hydroxylated (-111) surface of monoclinic HfO2 with 2.3 terminal and 2.3 bridging OH groups per nm², Ir atom (in C10H14IrO4; bonded to 4 O, and to 2 O of the surface) of the adsorbed product of the step O-H* + Ir(acac)3 → O-Ir(acac)2* + Hacac, coverage 0.76 per nm² | PBEsol ΔSCF on r2SCAN+rVV10 geometries (remark: not checked against measurements; the product may have lower forms; less sure for a transition metal in a compound) | core-level Ir 4f7/2 binding-energy shift (relative to Ir bonded to 6 O in gaseous Ir(acac)3) 0.08 eV
2H-aluminum nitride, defect pair of a Ti atom occupying an Al lattice site and a Hf atom occupying an Al lattice site, charge 0, spin 1, about C1 symmetry, nucleus: Al with 4 N at 1.86 to 1.91 Å, 3.2 Å from the atom with the most spin | HSE06 (remark: the isotropic part lacks core polarization) | a_iso(²⁷Al) 10.5 MHz | ²⁷Al dipolar hyperfine coupling b (A∥ = a_iso + 2b) 0.83 MHz
ZnInGaO4 (indium gallium zinc oxide) in R3m, no. 160, Co atom occupying an In lattice site, ordered model, neutral, 1e20 defects/cm³ | HSE06 (partly with r2SCAN force constants) + T-matrix and Boltzmann transport (remark: the same calculation in r2SCAN missed its lab check; the real, disordered material conducts heat much less well) | lattice contribution to the thermal conductivity in the c direction at 300 K 17.0 W/m-K
reaction Ru(acac)2(CO)2* → Ru(acac)2(CO)* + CO* on Ru(0001) precovered with 5.7 CO per nm², 1.59 nm² cell, acac: acetylacetonate | optB88-vdW//rev-vdW-DF2 (remark: the same calculation in rev-vdW-DF2 missed its lab check on clean surfaces' barriers; it binds differently on the clean surface) | coverage-induced shift of the transition-state energy from its clean-surface value, both relative to the gas phase 0.37 eV
diamond cubic Si in Fd-3m, Al on Si's site next to Zn on Si's site, net spin 1 μB at charge 0 and 0 μB at charge -1 | HSE06 (remark: from an extrapolated curve; such barriers missed their lab check, and real ones can be far lower) | classical barrier to electron trapping by the defect in charge state 0, from configuration-coordinate curves 1.50 eV
one Re atom on free-standing monolayer 1T-TiS2 with two S vacancies, one in each face and as close as they can be | rev-vdW-DF2 on r2SCAN+rVV10 geometries (remark: the same calculation in r2SCAN+rVV10 missed its lab check; includes a lasting relaxation of the sheet; the empty opening is metastable; a lower state that displaces an atom of the sheet isn't counted) | binding strength at the deepest site, measured from the isolated atom (positive if bound) 5.69 eV | most favourable site energy, adatom on the perfect sheet taken as zero -0.41 eV
zircon-type hafnium silicate, defect pair of a vacant Hf site and a F atom occupying an O lattice site, charge 0, spin 1/2, about C1 symmetry, nucleus: Si with 4 O at 1.60 to 1.69 Å, 1.69 Å from the atom with the most spin | HSE06 (remark: this charge is never the stable one; the isotropic part lacks core polarization) | isotropic part of the ²⁹Si hyperfine tensor 33.0 MHz | anisotropic part b of the silicon-29 hyperfine interaction (where A∥ = a + 2b) -0.99 MHz
Ge(100)-(2×1), with one Cl on each dimer atom, after replacing 3.1 Cl per nm² by F, reaction Cl(surface) + HF(g) → F(surface) + HCl(g), 1.28 nm² cell | RPBE//r2SCAN+rVV10 (remark: r2SCAN+rVV10 missed its lab check on metals) | mean energy change of the reaction on going from zero to this coverage 0.24 eV | average ΔE of reaction over the coverage range from 1.6 per nm² to the present coverage 0.24 eV
Cr3Si in Pm-3n, antisite disorder, long-range order parameter 0.75, where 1 is ordered and 0 random, begun with parallel moments, atoms at rest, averaged over directions, two spin channels in parallel | r2SCAN + Kubo-Greenwood on PBEsol geometries (remark: not checked against measurements; spin mixing could raise it; some moments ended antiparallel, which may not be the lowest order; this functional tends to overestimate metals' moments) | residual resistivity ρ0 102 micro-ohm cm
ZnTe:Sb (F-43m, [Sb] = 1.1×10²¹ cm⁻³, 6.25% of the Te sublattice), periodic array of neutral dopants, at the undoped r2SCAN+rVV10 lattice, no spin-orbit coupling | TASK on r2SCAN geometries (remark: the same calculation in HSE06 missed its lab check; the mass is rough, as the band is strongly mixed) | optical (conductivity) effective mass of holes 0.525 m_0 | unscreened plasma energy ħω_p 1.71 eV
unfunctionalized (10-10) face of ZnO in the wurtzite structure, surface Zn atom (bonded to 3 O, and to O of the adsorbate; level with the adsorbate-free surface's top heavy atom) beside intact adsorbed MeOH, coverage 0.75 per nm² | r2SCAN ΔSCF on r2SCAN+rVV10 geometries (remark: its calibration, in a metal, may not carry over) | Zn 2p3/2 binding energy (referenced to the vacuum level of the adsorbate-free surface, calibrated to one measured line) 1026.29 eV
LiF(100) surface, ligand transfer F* + HI → I* + HF, which hands I to a top Li atom (originally bonded to 5 F), 1.18 nm² cell | RPBE//r2SCAN+rVV10 (remark: not checked against measurements; the ligand ends on another atom) | energy change of reaction, separated reactants to products after desorption 0.62 eV